compound & case & theory & remark & rate coefficient for ionization by electron impact (Maxwell–Boltzmann distribution, k_BT_e = 2 eV) [m³/s] & rate coefficient for ionization by electron impact (Maxwell–Boltzmann distribution, k_BT_e = 3 eV) [m³/s] & rate coefficient for ionization by electron impact (Maxwell–Boltzmann distribution, k_BT_e = 5 eV) [m³/s] & rate coefficient for ionization by electron impact (Maxwell–Boltzmann distribution, k_BT_e = 10 eV) [m³/s] \\
\hline
gaseous In(OH)3 & name: trihydroxoindium & binary-encounter-Bethe (BEB) theory on G0W0 levels//ωB97X-D3(BJ) & not checked against measurements & 1.4e-16 & 1.4e-15 & 1e-14 & 6e-14 \\